Q: What does DFT-PBEsol give for Ti<sub>4</sub>CrFe<sub>3</sub> (P4/mmm, #123)?
A: The ρ<sub>calc</sub> is 6.716 g/cm^3, the average distance from each atom to its closest neighbor is 2.538 Å, the unit cell dimension a is 2.931 Å, the unit-cell edge length c is 11.83 Å and the mean Fe-site bond distance (CN = 8) is 2.538 Å.

Task: estimate the DFT-r2SCAN result for Ta<sub>5</sub>In<sub>11</sub> (P4mm, #99).
Answer: ρ<sub>calc</sub> 10.98 g/cm^3, average distance from each atom to its closest neighbor 2.955 Å, unit cell dimension a 4.178 Å, unit-cell edge length c 18.79 Å and mean Ta-site bond distance (CN = 12) 3.069 Å

Q: What does DFT-r2SCAN give for V<sub>2</sub>FeC<sub>2</sub> (Cmc2<sub>1</sub>, #36)?
A: The ρ<sub>calc</sub> is 6.386 g/cm^3, the average distance from each atom to its closest neighbor is 1.991 Å, the unit cell dimension a is 2.897 Å, the b is 9.113 Å, the unit-cell edge length c is 7.161 Å and the mean Fe-site bond distance (CN = 4) is 2.042 Å.

Q: What does DFT-PBEsol give for ScBi (P213)?
A: The ρ<sub>calc</sub> is 8.541 g/cm^3, the average distance from each atom to its closest neighbor is 3.027 Å, the unit cell dimension a is 5.823 Å and the mean Sc-site bond distance (CN = 13) is 3.332 Å.

Task: estimate the DFT-r2SCAN result for Be<sub>3</sub>Zn<sub>2</sub>CdSe<sub>3</sub>Te<sub>3</sub> (Cm, #8).
Answer: ρ<sub>calc</sub> 5.162 g/cm^3, average distance from each atom to its closest neighbor 2.435 Å, unit cell dimension a 7.011 Å, b 12.16 Å, unit-cell edge length c 7.110 Å and conventional-cell β 109.1 degrees

Task: estimate the DFT-r2SCAN result for Al<sub>4</sub>Nb<sub>3</sub>C<sub>6</sub> (R-3m, #166).
Answer: ρ<sub>calc</sub> 5.205 g/cm^3, average distance from each atom to its closest neighbor 2.066 Å, unit cell dimension a 3.257 Å, unit-cell edge length c 47.77 Å and mean Nb-site bond distance (CN = 6) 2.280 Å

In experiments on unstrained InP (cubic -43m, F-43m), the density is 4787 kg/m³, or 4.787 g/cm³.
Q: What does DFT-r2SCAN give for rock-salt InP (Fm-3m) (-1% biaxial strain in the (001) plane)?
A: The ρ<sub>calc</sub> is 5.916 g/cm^3, the average distance from each atom to its closest neighbor is 2.721 Å, the min. P–1NN distance is 2.721 Å, the longest P–neighbour distance in the first coordination sphere is 2.764 Å and the out-of-plane strain normal to (001) is 0.589 %.

Task: estimate the DFT-r2SCAN result for La<sub>3</sub>YAu<sub>4</sub>Pb<sub>4</sub> (C2/m, #12).
Answer: ρ<sub>calc</sub> 10.89 g/cm^3, average distance from each atom to its closest neighbor 2.951 Å, unit cell dimension a 18.04 Å, b 4.774 Å, unit-cell edge length c 8.429 Å and conventional-cell β 116.9 degrees

Task: estimate the DFT-PBEsol result for K<sub>2</sub>SrNb<sub>2</sub>O<sub>7</sub> (I4/mmm, #139).
Answer: ρ<sub>calc</sub> 4.505 g/cm^3, average distance from each atom to its closest neighbor 2.139 Å, unit cell dimension a 3.977 Å, unit-cell edge length c 21.61 Å and mean Nb-site bond distance (CN = 6) 1.988 Å

Task: estimate the DFT-PBEsol result for CrHf<sub>2</sub>NbN<sub>4</sub> (C2/m, #12).
Answer: ρ<sub>calc</sub> 11.09 g/cm^3, average distance from each atom to its closest neighbor 2.143 Å, unit cell dimension a 10.03 Å, b 3.109 Å, unit-cell edge length c 5.451 Å and conventional-cell β 100.5 degrees

Q: What does DFT-r2SCAN give for Ge<sub>2</sub>Sn<sub>7</sub>C (Imm2, #44)?
A: The ρ<sub>calc</sub> is 5.751 g/cm^3, the average distance from each atom to its closest neighbor is 2.596 Å, the unit cell dimension a is 4.257 Å, the b is 4.312 Å, the unit-cell edge length c is 31.09 Å and the mean Sn-site bond distance (CN = 4) is 2.729 Å.

Task: estimate the r2SCAN+rVV10 result for Y<sub>3</sub>Se<sub>4</sub> (R-3m, #166).
Answer: ρ<sub>calc</sub> 5.144 g/cm^3, average distance from each atom to its closest neighbor 2.807 Å, unit cell dimension a 4.090 Å, unit-cell edge length c 38.95 Å and mean Y-site bond distance (CN = 6) 2.880 Å

Q: What does DFT-r2SCAN give for PbSn<sub>2</sub>Te<sub>3</sub> (P-3m1, #164)?
A: The ρ<sub>calc</sub> is 6.900 g/cm^3, the average distance from each atom to its closest neighbor is 3.202 Å, the unit cell dimension a is 4.544 Å, the unit-cell edge length c is 11.13 Å and the mean Te-site bond distance (CN = 6) is 3.214 Å.

Q: What does DFT-r2SCAN give for Nb<sub>2</sub>GaAl<sub>3</sub> (R-3m, #166)?
A: The ρ<sub>calc</sub> is 5.970 g/cm^3, the average distance from each atom to its closest neighbor is 2.680 Å, the unit cell dimension a is 5.130 Å, the unit-cell edge length c is 12.32 Å and the mean Nb-site bond distance (CN = 16) is 3.022 Å.

Task: estimate the DFT-r2SCAN result for GeSn<sub>3</sub> (Pmmn, #59).
Answer: ρ<sub>calc</sub> 5.564 g/cm^3, average distance from each atom to its closest neighbor 2.664 Å, unit cell dimension a 4.483 Å, b 8.978 Å, unit-cell edge length c 6.358 Å and mean Sn-site bond distance (CN = 4) 2.776 Å

Q: What does r2SCAN+D3(BJ) give for VSeS (R-3m, #166) (remark: doubtful: a missing or small moment may come from starting with too little spin, or none)?
A: The ρ<sub>calc</sub> is 4.825 g/cm^3, the average distance from each atom to its closest neighbor is 2.403 Å, the unit cell dimension a is 3.246 Å, the unit-cell edge length c is 36.65 Å and the mean V-site bond distance (CN = 6) is 2.403 Å.

Task: estimate the DFT-r2SCAN result for MgCoSn<sub>2</sub> (Cmcm, #63).
Answer: ρ<sub>calc</sub> 6.987 g/cm^3, average distance from each atom to its closest neighbor 2.668 Å, unit cell dimension a 3.950 Å, b 9.912 Å, unit-cell edge length c 7.787 Å and mean Co-site bond distance (CN = 9) 2.727 Å

Q: What does DFT-r2SCAN give for W<sub>3</sub>Ru<sub>4</sub>Ti (I4/mmm, #139)?
A: The ρ<sub>calc</sub> is 14.10 g/cm^3, the average distance from each atom to its closest neighbor is 2.642 Å, the unit cell dimension a is 4.135 Å, the unit-cell edge length c is 13.83 Å and the mean distance between the W site and its first-shell neighbors is 2.854 Å.

Task: estimate the DFT-r2SCAN result for Sc<sub>4</sub>BiSe<sub>3</sub> (Cmmm, #65).
Answer: ρ<sub>calc</sub> 5.906 g/cm^3 and average distance from each atom to its closest neighbor 2.743 Å

In the lab, AuSn (δ, P63/mmc) shows a density of 11700 kg/m³.
Task: estimate the DFT-PBEsol result for AuSn (Immm, #71).
Answer: ρ<sub>calc</sub> 11.66 g/cm^3, average distance from each atom to its closest neighbor 2.826 Å, unit cell dimension a 3.803 Å, b 4.182 Å, unit-cell edge length c 5.653 Å and mean Au-site bond distance (CN = 13) 3.427 Å

Q: What does DFT-PBEsol give for Mn7Ni (Pmmm) (remark: doubtful)?
A: The ρ<sub>calc</sub> is 8.728 g/cm^3, the average distance from each atom to its closest neighbor is 2.449 Å, the unit cell dimension a is 2.472 Å, the b is 4.941 Å, the unit-cell edge length c is 6.906 Å and the mean Mn-site bond distance (CN = 8) is 2.454 Å.

Q: What does DFT-r2SCAN give for Au<sub>6</sub>Si<sub>2</sub>O<sub>7</sub> (C2/m, #12)?
A: The ρ<sub>calc</sub> is 9.951 g/cm^3, the average distance from each atom to its closest neighbor is 1.830 Å, the unit cell dimension a is 13.44 Å, the b is 10.18 Å, the unit-cell edge length c is 10.04 Å and the conventional-cell β is 100.3 degrees.

Task: estimate the DFT-PBEsol result for CrNi<sub>5</sub>P (P4/mmm, #123).
Answer: ρ<sub>calc</sub> 8.026 g/cm^3, average distance from each atom to its closest neighbor 2.295 Å, unit cell dimension a 3.560 Å, unit-cell edge length c 6.147 Å and mean distance between the Ni site and its first-shell neighbors 2.389 Å

Q: What does DFT-r2SCAN give for Au<sub>5</sub>AgP (P4/mmm, #123)?
A: The ρ<sub>calc</sub> is 14.93 g/cm^3, the average distance from each atom to its closest neighbor is 2.682 Å, the unit cell dimension a is 4.232 Å, the unit-cell edge length c is 6.977 Å and the mean distance between the Au site and its first-shell neighbors is 2.798 Å.